First-principles data

According to transition-state theory on ωB97M-V//r2SCAN+rVV10, the reaction Cl* + BuSH → SBu* + HCl (BuSH = butanethiol) on SiO2(101) (α-cristobalite, 4.9 surface Cl/nm²) (1.63 nm² supercell, gas pressure 10 Pa) (remark: r2SCAN+rVV10 missed its lab check on sticking probabilities) has a log10 of the net rate per site in s⁻¹ at 150 °C, for this reaction in the absence of competing ones of -14.6, a log10 of the net rate per site in s⁻¹ at 250 °C, for this reaction in the absence of competing ones of -12.1, a log10 of the net rate per site in s⁻¹ at 350 °C, for this reaction in the absence of competing ones of -10.3 and a log10 of the net rate per site in s⁻¹ at 450 °C, for this reaction in the absence of competing ones of -9.0.

According to HSE06-D3(BJ)//r2SCAN+rVV10, the reaction GaCH3(g) → GaCH3* (adsorption of a growth species) on clean GaAs(111)A-2×2 (1.66 nm² cell) (remark: not checked against measurements) has an adsorption energy (negative values indicate binding) of -0.90 eV.

At the PBEsol (partly with r2SCAN force constants) + T-matrix and Boltzmann transport level, substitutional Ba (Ba_C) in cubic carbon (C) [Fd-3m] (defect charge q = 0, n_def = 1 × 10^20 cm^-3, T = 300 K, RTA solution) (remark: the same calculation in r2SCAN missed its lab check; from a small supercell, whose images affect the defect strongly) shows an upper cutoff frequency for 50% of the cumulative phonon thermal conductivity of 11 THz and a phonon mean-free-path threshold below which 50% of heat conduction occurs of 120 nm.

According to HISS + one-dimensional multiphonon theory with HSE06 coupling, a Pd atom occupying an Al lattice site (Pd_Al) in sapphire (alumina) (total spin moment of 1 μB in the -2 charge state and 0 μB in the -3 charge state) (remark: other routes probably dominate; such values missed their lab check badly, and real capture can be far faster) has an electron trapping cross-section at 300 K, direct multiphonon mechanism, trap charge -2 before capture of 2.9e-21 cm².

At the HSE06 ΔSCF on r2SCAN+rVV10 geometries level, a Si atom (bonded to N and 3 C) of intact adsorbed SiMe3(NMe2) on hydroxylated anatase TiO2(001), with 4.7 terminal OH per nm² (coverage 0.78 per nm²) (remark: its lab check passed, but had no case like this; the real surface's full reconstruction is left out; at best metastable, as a reacted form is lower) shows a Si 2p3/2 core-electron binding energy (CEBE) from the adsorbate-free substrate's vacuum level on a scale anchored to one measured line of 105.97 eV.

According to r2SCAN+rVV10, perovskite CaHfO3 ((111) film at +2% biaxial strain, space group P21/c) (remark: not checked against measurements) has a strain energy with respect to the stress-free structure of 36.3 meV per formula unit and an average in-plane stress (tensile positive) of 4.6 GPa.

At the optB88-vdW//r2SCAN+rVV10 level, the reaction NH2* + Si(OH)(OtBu)3 → C12H27O4Si* + NH3 (Si(OH)(OtBu)3 = tris(tert-butoxy)(hydroxy)silane) on amorphous Si3N4 with surface densities of 4.3 NH2 and 4.3 NH per nm² (1.16 nm² surface unit cell) (remark: r2SCAN+rVV10 missed its lab check on barriers; a lower path may exist; crowded by its periodic images; its edge-sharing tetrahedra may be unusually reactive; one patch of a glass that a learned potential made; the slab has a lower form) shows a ΔE‡ (from the adsorbed state) of 1.12 eV and a transition-state energy referenced to the reactants at infinite separation of -0.56 eV.

At the RPBE//rev-vdW-DF2 level, CH3N(CH2)CH3* → N(CH3)2* + CH2* on Al-terminated γ-TiAl(110) shows an E_TS − E_IS, with the adsorbed reactant as initial state of 0.91 eV.

According to transition-state theory on r2SCAN+rVV10, a single W adatom on Pd(1 ML, pseudomorphic)/Ru(0001) (remark: not checked against measurements; functionals disagree on its spin; the added element's arrangement is assumed; only a scale, as the barrier is under 3 kT) has a rate constant k_hop(400 °C) per path, easiest direction of 1.2e+11 s⁻¹.

At the LAK on r2SCAN geometries level, a Zn atom (bonded to 4 O; 2.60 Å from the defect) at interstitial H (charge +1; as a hydroxyl; nearest metals Zn at 2.3 Å, Zn at 2.6 Å, Zn at 2.6 Å, In at 2.7 Å and In at 2.8 Å) in In-Ga-Zn oxide (amorphous, 1:1:2 metal atomic ratio) (remark: such values missed their lab check; a learned potential made the glass) shows a ⁶⁷Zn quadrupolar coupling constant C_Q of -25.2 MHz.

According to B3LYP-D4/C-PCM with no outer waters, [Mg(HO2)(OH)(H2O)3] dissolved in water (trigonal bipyramidal, singlet, ligand bound by 1 O, protonated at O; ligand, in any protonation state: peroxide) has an interatomic distance from Mg to the ligand's O donor atom of 2.002 angstrom, a Mg–OH bond length of 1.932 angstrom, a distance from Mg to the nearest coordinated water oxygen of 2.071 angstrom and a longest Mg–O(aqua) distance of 2.121 angstrom.

According to DFT-r2SCAN, the O_N substitution in the TiN(001)/amorphous HfO2/TiN(001) sandwich (6-fold Ti-coordinated site in the electrode, 4.2 Å from interface 1, 8.6×10¹³ cm⁻²) (remark: one site in one model) has a minimum bond length at the O atom (O–Ti bond) of 2.18 angstrom and a Q_Bader(O) of -1.46 e.

At the HSE06 on r2SCAN geometries level, an O atom (neighbours Ga at 1.90 Å (which has 3 O), In at 2.19 Å (6 O), In at 2.20 Å (6 O), Zn at 2.42 Å (6 O); 3.03 Å from the defect) at an O vacancy (charge +1; the missing O was bonded to 3 In and 1 Ga; nearest metals Ga at 1.8 Å, In at 2.4 Å, In at 2.4 Å, In at 2.5 Å and Ga at 3.6 Å) in In-Ga-Zn oxide (amorphous, 2:1:2 metal atomic ratio) (remark: a learned potential made the glass; this form is never the stable one in HSE06) shows a N_s↑ − N_s↓ in the atom's PAW sphere of 0.004 electrons and a p-projected spin density integrated over the atomic PAW sphere of 0.046 electrons.

At the RPBE on rescaled rev-vdW-DF2 geometries level, C in place of one Si atom 3.1 Å below the Si-terminated PtSi(011) surface (axes b < a < c, C relaxes off the site) (remark: the same calculation in rev-vdW-DF2 missed its lab check on pure metals) shows a ΔE for host + CH4(g) → host with C in place of one Si + 2 H2(g) + Si(s) of 5.37 eV and a segregation energy E_seg with respect to the same type of site at a depth of 5.1 Å (negative if this site is favoured) of 0.35 eV.

According to transition-state theory on rev-vdW-DF2//r2SCAN+rVV10, the reaction O-H* + MgCp2 → O-Mg(C5H5)* + CpH (first ligand exchange) on hydroxylated β-Ga2O3(010), with 5.8 terminal OH and 5.8 bridging OH per nm² (1.37 nm² cell) (remark: r2SCAN+rVV10 missed its lab check on barriers; a higher saddle may lie on the way; the products lie above the transition state) has a log10 of the surface reaction rate constant in s⁻¹, starting from the adsorbed state, at 100 °C of 11.4, a log10 of the surface reaction rate constant in s⁻¹, starting from the adsorbed state, at 200 °C of 11.6, a log10 of the surface reaction rate constant in s⁻¹, starting from the adsorbed state, at 300 °C of 11.8 and a log10 of the surface reaction rate constant in s⁻¹, starting from the adsorbed state, at 400 °C of 11.9.

According to DFT-r2SCAN, polar orthorhombic (Pca21) Hf0.5Zr0.5O2 with Sb on 12.5% of the cation sites and compensating vacancies on 3.12% of the O sites (stress-free, one quasi-random Hf14Zr14Sb4O62 cell, single domain, axis 1 the long one and 3 along the polarization as counted from fluorite) (remark: not checked against measurements; functionals disagree widely) has an effective thin-film piezoelectric constant d33,f, clamped in plane, along c of -18.63 pm/V.

According to B2GP-PLYP-D3(BJ)//ωB97X-D3(BJ), Cl atom elimination from AsF2Cl upon gas-phase electron capture to leave the AsF2⁻ anion (remark: not checked against measurements) has a 0 K thermochemical limit for the reaction of 2.33 eV.

At the DFT-r2SCAN level, interstitial Ti in wurtzite GaN [P63mc] (remark: this charge state isn't settled) shows a Q_Bader(Ti), q = +1 of 1.32 e.

According to r2SCAN-D4//ωB97X-D3(BJ), the reactant complex of the gas-phase ligand exchange Ir(CH2CHCH2)(CO)3 + Al(CH3)3 → Ir(CH3)(CO)3 + Al(CH2CHCH2)(CH3)2 (singlet) (remark: not checked against measurements) has an enthalpy at 298 K with respect to the infinitely separated reactants of -37.1 kJ/mol.

At the DFT-HSE06 level, a Hf atom occupying a C lattice site (Hf_C) in 3C-silicon carbide (remark: a charge may not be stable) shows a highest stable defect charge state of 4 e.

According to ωB97M-V/SMD//B3LYP-D4 with 12 explicit outer waters, the aqueous equilibrium [Sn(OH)6]²⁻ + H2O2 ⇌ [Sn(HO2)(OH)5]²⁻ + H2O (ligand, in any protonation state: peroxide) (remark: not checked against measurements, and ωB97M-V/SMD's mean absolute error on binding constants is 1.8 log units) has a decimal logarithm of the equilibrium constant K at 25 °C of 2.5 and a standard reaction Gibbs energy at 25 °C of -14.5 kJ/mol.

According to ωB97M-V//r2SCAN+rVV10, TiCl4 adsorbate on a clean MgO(100) substrate (adsorbed as the whole molecule, 0.71 per square nanometre) (remark: not checked against measurements; a bond of the surface opens) has an energy of adsorption, negative when adsorption is favorable of -2.41 eV.

At the scalar-relativistic LDA level, an isolated pair of neutral Mn and Tl atoms (lowest electronic state found, relative to the separate atoms) (remark: not checked against measurements; lacks spin-orbit coupling, which matters here) shows a potential energy of interaction with the atoms 1 Å apart of 177.8 eV, a potential energy of interaction with the atoms 1.1 Å apart of 116.4 eV, a potential energy of interaction with the atoms 1.2 Å apart of 77.17 eV, a potential energy of interaction with the atoms 1.3 Å apart of 51.38 eV, a potential energy of interaction with the atoms 1.4 Å apart of 33.73 eV and a potential energy of interaction with the atoms 1.5 Å apart of 21.84 eV.

According to r2SCAN+rVV10, the reaction H2Se(g) → SeH* + H* (dissociative adsorption) at neighbouring atoms of two dimers in one row (bare Si and bare Si) on adsorbate-free Si(001)-(2×1) (surface cell area 2.36 nm²) (remark: a state with two lone dangling bonds may have a lower, spin-polarized form) has a ΔE_ZPE of the product state, referenced to the separated reactants of 0.08 eV.

According to DFT-PBEsol, wurtzite Ga0.75Sc0.25N with La on 12.5% of the cation sites (stress-free, one quasi-random Ga30Sc12La6N48 cell, single domain) (remark: not checked against measurements) has an elastic stiffness C11 of 214 GPa, an elastic stiffness C12 of 124 GPa, an elastic stiffness C13 of 106 GPa, an elastic stiffness C33 of 194 GPa and an elastic stiffness C44 of 60 GPa.

At the LAK level, AgBiO3 [R-3] (r2SCAN structure) (remark: its Fermi surface is small, so slight doping could change this greatly) shows a G/A (ballistic) across (0001) of 0.0354 ×10¹⁵ S/m², a G/A (ballistic) across (10-10) of 0.0318 ×10¹⁵ S/m², a G/A (ballistic) across (11-20) of 0.0318 ×10¹⁵ S/m² and a G/A (ballistic) across (10-11) of 0.0327 ×10¹⁵ S/m².

At the harmonic transition-state theory on optB88-vdW//rev-vdW-DF2 level, O–Si bond scission of SiO* to O* + Si* over Mo(111) (remark: the same calculation in rev-vdW-DF2 missed its lab check on barriers) shows a log10 of the rate constant of the forward reaction in s⁻¹ at 200 °C of 8.0, a log10 of the rate constant of the forward reaction in s⁻¹ at 300 °C of 8.9, a log10 of the rate constant of the forward reaction in s⁻¹ at 400 °C of 9.4, a 300 °C reverse rate constant per site at unit coverages, log10(k/s⁻¹) of 5.7 and a common logarithm of the reaction probability per molecule striking the surface from the gas at 300 °C of 0.0.

According to HSE06 on r2SCAN geometries, an O atom (bonded to 2 In and 1 Zn; 2.77 Å from the defect) at an O vacancy holding one H (charge +1; as H on metal; the missing O was bonded to 2 In and 1 Ga; nearest metals Ga at 1.9 Å, In at 2.3 Å, In at 2.6 Å, Zn at 2.8 Å and In at 3.1 Å) in a-InGaZnO4 (cooling rate 270 K/ps) (remark: such values missed their lab check; a learned potential made the glass) has a nuclear quadrupole coupling constant C_Q of ¹⁷O of 5.87 MHz.

According to DFT-PBEsol, 6-atom Mo nucleus on an Ir(111) substrate (prior to any reaction with the substrate) (remark: the same calculation in r2SCAN+rVV10 missed its lab check) has an energy of the heaped or upright form less the flat-lying form of 0.82 eV.

At the r2SCAN-D4//ωB97X-D3(BJ) level, the homogeneous gas-phase protolytic reaction between SiHCl3 and HI producing SiCl3I and H2 (remark: the same calculation in ωB97M-V missed its lab check on activation energies) shows an enthalpy of activation at 298 K (singlet pathway, from separated reactants) of 161.6 kJ/mol.

According to transition-state theory on ωB97M-V//r2SCAN+rVV10, the reaction O-H* + Hf(NEtMe)4 → O-Hf(NEtMe)3* + HNEtMe (first ligand exchange) on hexagonal La2O3(0001) hydroxylated to 10.0 OH/nm² (surface cell area 1.20 nm²) (remark: r2SCAN+rVV10 missed its lab check on barriers; crowded by its periodic images) has a log10 of the surface reaction rate constant in s⁻¹, starting from the adsorbed state, at 100 °C of 8.7, a log10 of the surface reaction rate constant in s⁻¹, starting from the adsorbed state, at 200 °C of 9.6, a log10 of the surface reaction rate constant in s⁻¹, starting from the adsorbed state, at 300 °C of 10.2 and a log10 of the surface reaction rate constant in s⁻¹, starting from the adsorbed state, at 400 °C of 10.6.

According to r2SCAN+rVV10, the reaction Hf* + 4 Cl* + 2 CH3CN(g) → Hf vacancy + HfCl4(CH3CN)2(g) at a top Hf atom (originally bonded to 4 O and 3 Cl) on chlorinated monoclinic HfO2(-111), with 9.2 Cl per nm² (1.31 nm² cell) (remark: not checked against measurements; includes the strain of a crowded layer; may include a rearrangement of the surface) has a net reaction energy per atom removed of 0.10 eV.